Calculated properties

the reaction MoCl5(g) + 5/6 Al(CH3)3(g) → Mo(s) + 5/6 AlCl3(g) + 5/2 CH3Cl(g) by CCSD(T) with measured sublimation enthalpies => ΔH(298 K) of reaction -2.86 eV